Calculated properties

compound; theory; distance to the nearest Re atom (at its lowest site) [Å]; height above the clean surface's outermost atom (at its lowest site) [Å]; Bader charge (at its lowest site) [e]; magnitude of its Hirshfeld spin moment (at its lowest site) [μB]; energy in the hcp hollow less that in the fcc hollow [eV]
a single Ti adatom on Re(0001); r2SCAN+rVV10; 2.50; 1.93; 0.98; 0.89; 0.133